PBE0-D3(BJ)//ωB97X-D3(BJ) predicts that the gas-phase dissociative ionization e⁻ + iPrCpH → C5H5 (SMILES [C]1=CC=CC1) + iPr⁺ + 2 e⁻ (parent molecule: 1-isopropylcyclopentadiene) has a thermodynamic threshold energy at 0 K of 11.68 eV.
B3LYP-D4/C-PCM gives the first transition state in the aqueous cleavage of the Si-O bond of Si(NHSiH3)(OSiH3)(OH)-OSiH3 (a cluster model of silicon oxynitride) by F⁻ (3 further explicit waters, etchant at 1 mol/L, associative path; at this point: Si-F forms) a silicon–oxygen separation along the bond to the leaving group of 1.648 Å, a magnitude of the imaginary frequency ν‡ of 118 cm⁻¹, an internuclear distance of the nascent Si–F bond of 2.277 Å and an angle between the incoming and leaving groups at the reaction center of 82 deg.
LAK ΔSCF on r²SCAN geometries predicts that a Zn atom (neighbours O at 1.93, 1.94, 1.96 and 2.11 Å; nearest metal Ga at 2.89 Å) in amorphous InGaZnO_x (In/Ga/Zn molar ratio 1/1/2) (defect-free, quenched sample 4) (remark: not checked against measurements; a learned potential made the glass) has a Zn 2p core-level binding energy shift relative to the Zn average in the defect-free film of -0.40 eV.
r²SCAN + spin-orbit coupling + Boltzmann transport gives hexagonal TaSi2 (remark: the same calculation in r2SCAN missed its lab check) an electron-phonon resistivity at 295 K along [100] of 39.4 μΩ cm, a phonon-limited electrical resistivity along c at 295 K of 21.7 μΩ cm and a direction-averaged phonon-limited resistivity at 295 K of 31.0 μΩ cm.
r²SCAN+rVV10//rev-vdW-DF2 gives CH3CHCCCH2 on the Ru/Si-terminated CsCl-type RuSi(110) surface (remark: the same calculation in rev-vdW-DF2 missed its lab check on binding energies) a harmonic free energy of adsorption at 10 Pa and 200 °C of -1.19 eV, a harmonic free energy of adsorption at 10 Pa and 300 °C of -0.87 eV and a harmonic free energy of adsorption at 10 Pa and 400 °C of -0.56 eV.
HSE06 ΔSCF on r²SCAN+rVV10 geometries predicts that a C atom (bonded to 3 H and N; one of 8 alike) of intact adsorbed Hf(NMe2)4 on bare amorphous InGaZnO4 (coverage 0.86 per nm²) (remark: not checked against measurements; one small patch, and a learned potential made the glass; partly dissociated, with a bond stretched by over 18%) has a C 1s core-level shift with respect to C bound to 3 H and N in gas-phase Hf(NMe2)4 of 0.55 eV.
ωB97M-V/SMD//B3LYP-D4 predicts that H2O + P(O)(OH)2(OP(O)(OH)2) → 2 H3PO4 (aqueous) (undissociated molecules at 1 mol/L in pure water, no explicit solvent) (remark: checked against only a few measurements) has a free energy of reaction ΔGr (T = 25 °C) of -27.7 kJ/mol and an electronic energy of reaction of -11.7 kJ/mol.
B2GP-PLYP-D3(BJ)//ωB97X-D3(BJ) predicts that the gas-phase ion-pair formation e⁻ + MoO2Cl(NEt2) → MoO2(NEt2)⁺ + Cl⁻ + e⁻ (remark: not checked against measurements) has a thermodynamic threshold energy at 0 K of 8.50 eV.
PBEsol at r²SCAN's lattice predicts that the hydrogen-boron pair (H_i–B_Mg) in cubic MgO (space group Fm-3m, no. 225) (charge 0, C3v symmetry, local vibrational mode: the highest of 4, mainly a stretch of B-H) has a harm. freq. of 2916 cm⁻¹.
rev-vdW-DF2 predicts that the band of the B-Cl stretch of Cl bonded to B (mixed with the Si-B stretch of B bonded to two Cl and Si; one mode per cell) at the reacting site after the step BCl3(g) → BCl2* + Cl* (at the two atoms of one dimer (bare Si and bare Si)) on otherwise hydrogen-saturated 2×1 silicon (001) surface (2.4 nm² cell) (remark: not checked against measurements; the product may have lower forms) has an IIR per cell (E ⊥ surface) of 38 km/mol.
r²SCAN+rVV10 predicts that a shorted capacitor of tetragonal (P4mm) PbTiO3 (001) between TiN(001) electrodes (16 cation planes thick, ending in TiO2 below and PbO above, rock-salt TiN strained to fit the film, abrupt single-domain model, polarized toward the top interface) (remark: not checked against measurements; the electrode is strained by up to 8.1%; carriers spilled into the film in r2SCAN+rVV10, so barriers and fields reflect a pinned band edge, not the interface) has a Pz(E = 0) of the mid-film structure of 87.8 μC cm⁻².
HSE06 (partly with r²SCAN force constants) + T-matrix and Boltzmann transport predicts that a nickel substitutional on boron in c-BN (neutral, 3 unpaired electrons, 1e20 defects/cm³) (remark: the same calculation in r2SCAN missed its lab check; leaves out scattering by the defect's spin or reorientation; from a small supercell, whose images affect the defect strongly) has a lattice contribution to the thermal conductivity at 200 K of 600 W/mK, a lattice contribution to the thermal conductivity at 400 K of 338 W/mK and a lattice contribution to the thermal conductivity at 600 K of 285 W/mK.